Computed values

With r2SCAN+rVV10, we obtain for substitutional Mo on the Cd site in CdTe (remark: this charge state isn't settled) a distance from the Mo atom to its nearest neighbour, Te (charge +2) of 2.66 Å, a displacement of the Mo atom from the lattice site (charge +2) of 0.07 Å, a distance from the Mo atom to its nearest neighbour, Te (charge +1) of 2.73 Å, a displacement of the Mo atom from the lattice site (charge +1) of 0.09 Å, a distance from the Mo atom to its nearest neighbour, Te (charge 0) of 2.70 Å and a displacement of the Mo atom from the lattice site (charge 0) of 0.12 Å.